Computed values

gas-phase dissociative ionization e⁻ + TeMe(NCO) → TeMe⁺ + NCO + 2 e⁻
functional: ωB97M-V//ωB97X-D3(BJ)
remark: not checked against measurements
thermochemical threshold energy at 0 K: 10.87 eV

gas-phase dissociative ionization e⁻ + PGMEA → CH3OCH2C(CH3)OC(O)CH3 + H⁺ + 2 e⁻, parent molecule: 1-methoxy-2-propyl acetate
functional: PBE0-D3(BJ)//ωB97X-D3(BJ)
thermochemical threshold energy at 0 K: 17.60 eV

F⁻ formation from gaseous SeO₂F by electron-induced ion-pair dissociation, leaving SeO₂⁺
functional: PBE0-D3(BJ)//ωB97X-D3(BJ)
remark: not checked against measurements
thermochemical threshold energy at 0 K: 10.22 eV

the gas-phase dissociative ionization e⁻ + GeCl3(NiPr2) → GeCl2(NiPr2) + Cl⁺ + 2 e⁻
functional: B2GP-PLYP-D3(BJ)//ωB97X-D3(BJ)
remark: not checked against measurements
thermochemical threshold energy at 0 K: 16.65 eV

the gas-phase dissociative ionization e⁻ + Y(SH) → Y + SH⁺ + 2 e⁻
functional: CCSD(T)//ωB97X-D3(BJ)
remark: not checked against measurements; an atom's spin-orbit lowering may be too small
thermochemical threshold energy at 0 K: 14.28 eV

gas-phase dissociative ionization e⁻ + ReO2(OMe) → ReO2 + OCH3⁺ (rearranged) + 2 e⁻
functional: B2GP-PLYP-D3(BJ)//ωB97X-D3(BJ)
remark: not checked against measurements
thermochemical threshold energy at 0 K: 12.22 eV

gas-phase ion-pair formation e⁻ + SiF3(Me-amd) → SiF3⁻ + Me-amd⁺ (rearranged) + e⁻, Me-amd: N,N'-dimethylacetamidinato
functional: ωB97M-V//ωB97X-D3(BJ)
remark: not checked against measurements
thermochemical threshold energy at 0 K: 10.43 eV

the gas-phase ion-pair formation e⁻ + RhCp(CO)(SMe2) → RhCp(CO)⁻ + Me2S⁺ + e⁻
functional: PBE0-D3(BJ)//ωB97X-D3(BJ)
remark: not checked against measurements
thermochemical threshold energy at 0 K: 8.74 eV

gas-phase dissociative ionization e⁻ + Si(NH2)(OMe) → Si(OMe) + NH2⁺ + 2 e⁻
functional: B2GP-PLYP-D3(BJ)//ωB97X-D3(BJ)
remark: not checked against measurements
thermochemical threshold energy at 0 K: 15.48 eV

reaction ZrCl₃(O₂CH)(g) + e⁻ → ZrCl₂(O₂CH)⁻(g) + Cl(g)
functional: PBE0-D3(BJ)//ωB97X-D3(BJ)
remark: not checked against measurements; a ground state's spin is unsure
thermochemical threshold energy at 0 K: 3.64 eV

gas-phase dissociative ionization e⁻ + ZnMe2(thf) → ZnMe2⁺ + THF + 2 e⁻, thf: tetrahydrofuran
functional: PBE0-D3(BJ)//ωB97X-D3(BJ)
remark: not checked against measurements
thermochemical threshold energy at 0 K: 9.05 eV

reaction SiH₂FI(g) + e⁻ → SiHFI⁻(g) + H(g)
functional: PBE0-D3(BJ)//ωB97X-D3(BJ)
remark: not checked against measurements
thermochemical threshold energy at 0 K: 1.40 eV

gas-phase dissociative ionization e⁻ + MgCp(SMe) → MgCp + SMe⁺ + 2 e⁻
functional: ωB97M-V//ωB97X-D3(BJ)
remark: not checked against measurements
thermochemical threshold energy at 0 K: 12.53 eV

electron-induced loss of a singly charged iodine cation from gas-phase FeI₂(CO)₂ leaving neutral FeI(CO)₂ and 2 free electrons
functional: PBE0-D3(BJ)//ωB97X-D3(BJ)
remark: not checked against measurements; includes a large, rough spin-orbit shift; a ground state's spin is unsure
thermochemical threshold energy at 0 K: 12.43 eV

gas-phase dissociative electron attachment e⁻ + VO(OMe)2 → VO(OMe)⁻ + OCH3
functional: B2GP-PLYP-D3(BJ)//ωB97X-D3(BJ)
remark: not checked against measurements
thermochemical threshold energy at 0 K: 3.34 eV

reaction FeH(CO)(g) + e⁻ → Fe(CO)⁻(g) + H(g)
functional: ωB97M-V//ωB97X-D3(BJ)
remark: not checked against measurements; spin-contaminated
thermochemical threshold energy at 0 K: 2.31 eV

the gas-phase ion-pair formation e⁻ + ZrCl2(NMe2) → ZrCl(NMe2)⁺ + Cl⁻ + e⁻
functional: ωB97M-V//ωB97X-D3(BJ)
remark: not checked against measurements
thermochemical threshold energy at 0 K: 8.03 eV

ionizing electron–SiF₃(NH₃) collision producing SiF₃ + NH₃⁺ + 2e in the gas phase
functional: B2GP-PLYP-D3(BJ)//ωB97X-D3(BJ)
remark: not checked against measurements
thermochemical threshold energy at 0 K: 10.45 eV

the gas-phase dissociative electron attachment e⁻ + BH2(AsH3) → BH(AsH3) + H⁻
functional: B2GP-PLYP-D3(BJ)//ωB97X-D3(BJ)
remark: not checked against measurements; a ground state's spin is unsure; a species has a lower, rearranged form; the neutral has a lower form
thermochemical threshold energy at 0 K: 3.72 eV

gas-phase dissociative ionization e⁻ + Si(NMe2)(OMe)3 → Si(OMe)3⁺ + NMe2 + 2 e⁻
functional: B2GP-PLYP-D3(BJ)//ωB97X-D3(BJ)
remark: not checked against measurements
thermochemical threshold energy at 0 K: 10.34 eV

the gas-phase dissociative electron attachment e⁻ + GeMe3(OCH2CF3) → GeMe3⁻ + OCH2CF3
functional: r²SCAN-D4//ωB97X-D3(BJ)
remark: not checked against measurements
thermochemical threshold energy at 0 K: 2.80 eV

electron-induced loss of a singly charged oxygen cation from gas-phase MoO₂ClI leaving neutral MoOClI and 2 free electrons
functional: B2GP-PLYP-D3(BJ)//ωB97X-D3(BJ)
remark: not checked against measurements
thermochemical threshold energy at 0 K: 20.06 eV

gas-phase electron-impact dissociative ionization e + SnOCl → SnO⁺ + Cl + 2e
functional: r²SCAN-D4//ωB97X-D3(BJ)
remark: not checked against measurements
thermochemical threshold energy at 0 K: 11.68 eV

H⁻ formation from gaseous AlH(OH₂) by electron-induced ion-pair dissociation, leaving Al(OH₂)⁺
functional: ωB97M-V//ωB97X-D3(BJ)
remark: not checked against measurements; a structure keeps a stray imaginary mode
thermochemical threshold energy at 0 K: 7.23 eV

electron-induced fragmentation of a free AlH(NiPr₂) molecule into AlH + NiPr₂⁺ + 2e⁻ with the ion in a rearranged structure
functional: r²SCAN-D4//ωB97X-D3(BJ)
remark: not checked against measurements
thermochemical threshold energy at 0 K: 7.81 eV

the gas-phase dissociative ionization e⁻ + BH2(SiMe3) → BH2⁺ + SiMe3 + 2 e⁻
functional: B2GP-PLYP-D3(BJ)//ωB97X-D3(BJ)
remark: not checked against measurements
thermochemical threshold energy at 0 K: 11.83 eV

the gas-phase dissociative electron attachment e⁻ + C2F6 → CF3⁻ + CF3, parent molecule: hexafluoroethane
functional: ωB97M-V//ωB97X-D3(BJ)
remark: not checked against measurements
thermochemical threshold energy at 0 K: 2.39 eV

the gas-phase dissociative ionization e⁻ + Rh(cod) → Rh + cod⁺ + 2 e⁻, cod: 1,5-cyclooctadiene
functional: B2GP-PLYP-D3(BJ)//ωB97X-D3(BJ)
remark: not checked against measurements; a ground state's spin is unsure; an atom's spin-orbit lowering may be too small
thermochemical threshold energy at 0 K: 11.64 eV

gas-phase DEA channel AlH(OH) + e⁻ → AlH + OH⁻
functional: ωB97M-V//ωB97X-D3(BJ)
remark: not checked against measurements
thermochemical threshold energy at 0 K: 2.16 eV

gas-phase dissociative electron attachment e⁻ + GaH2Et → GaHEt + H⁻
functional: PBE0-D3(BJ)//ωB97X-D3(BJ)
remark: not checked against measurements
thermochemical threshold energy at 0 K: 2.68 eV

gas-phase ion-pair formation e⁻ + Mo(allyl)3 → Mo(allyl)2⁺ + allyl⁻ + e⁻
functional: r²SCAN-D4//ωB97X-D3(BJ)
remark: not checked against measurements
thermochemical threshold energy at 0 K: 8.35 eV

gas-phase dissociative electron attachment e⁻ + C6F5 → C6F4 (SMILES Fc1c#cc(F)c(F)c1F) + F⁻, parent molecule: pentafluorophenyl radical
functional: ωB97M-V//ωB97X-D3(BJ)
remark: not checked against measurements
thermochemical threshold energy at 0 K: 0.59 eV